{"formula": "Pd₆Ag₃Sn", "sg": "No. 12", "case": "no spin", "xc": "r2SCAN", "formation energy [eV atom⁻¹]": -0.24}
{"formula": "Cs2CoO3", "sg": "Cmcm", "xc": "r²SCAN+U", "formation energy [eV atom⁻¹]": -1.38}
{"formula": "RaSr7Nb16O32", "sg": "Cm", "xc": "r²SCANh", "formation energy [eV atom⁻¹]": -2.88}
{"formula": "Mn8Si", "sg": "Fmm2", "xc": "r2SCAN", "formation energy [eV atom⁻¹]": -0.07}
{"formula": "Ca₂Ta₂O₇", "sg": "No. 4", "xc": "r2SCAN", "formation energy [eV atom⁻¹]": -3.33}
{"formula": "Bi16Ge16IrTe47", "sg": "Cm", "xc": "r²SCAN+rVV10", "formation energy [eV atom⁻¹]": -0.16}
{"formula": "Zn3InGaO6", "sg": "R3m", "xc": "r2SCAN", "formation energy [eV atom⁻¹]": -1.78}
{"formula": "ZnO", "case": "no spin", "expt.": "ZnO (zincite, P63mc): formation enthalpy = -348.3 kJ/mol (298 K)", "xc": "r2SCAN", "formation energy [eV atom⁻¹]": -1.63}
{"formula": "Nb3O", "sg": "R-3c", "xc": "r2SCAN", "formation energy [eV atom⁻¹]": -0.97}
{"formula": "K₄Fe₂O₅", "sg": "No. 14", "xc": "r²SCAN+U", "formation energy [eV atom⁻¹]": -1.72}
{"formula": "Hf₂MoO₆", "sg": "No. 14", "xc": "r²SCAN+rVV10", "formation energy [eV atom⁻¹]": -3.25}
{"formula": "Nb₅Al", "sg": "No. 65", "xc": "r²SCAN+rVV10", "formation energy [eV atom⁻¹]": -0.13}